First-principles data

[r2SCAN+rVV10] BaIn2Se4 [I422], at a temperature of 300 K: median phonon group velocity (heat-carrying modes, minimum-κ direction) = 1.0 km/s, median lifetime of heat-carrying phonons along the direction of lowest thermal conductivity = 17 ps
[r²SCAN] lithium barium orthosilicate [P63cm]: peak center of the strongest Raman line = 842 cm-1, percentage share of the strongest Raman line in the spectrum's area = 19, scattering efficiency of the most intense Raman band = 16 ×10⁻⁹ per cm per sr, summed Raman efficiency ΣS_i (all peaks) = 88 ×10⁻⁹ per cm per sr, isotropic average of the electronic dielectric tensor = 2.92